Simulation summary

When Er3Al5O12 in Ia-3d is calculated with HSE06 (remark: 4f levels left out), the computed VBM–CBM gap is 6.5 eV.